DFT results

With GAM, we obtain for tetragonal PbTa3 (space group P4/mmm, No. 123) a density of states within about 0.2 eV of the Fermi energy of 0.570 states/eV per atom and a mean Fermi velocity ⟨vF⟩ of 4.110 10⁵ m/s.

With rev-vdW-DF2, we obtain for cubic AlBa2O6Ru (space group Fm-3m, No. 225) (applied [110]–[001] shear of +4.5%) (remark: not the ground state) a net magnetization of 0.3 μB per atom.

Calculations on tetragonal GeSSc (space group P4/nmm, No. 129) with rMS-RPBEl yield an atomic volume of 18 Å3/atom.

Calculations on Y3ScAu4 (space group P4/mmm) with LDA yield a density of states within about 0.2 eV of the Fermi energy of 0.671 states/eV per atom.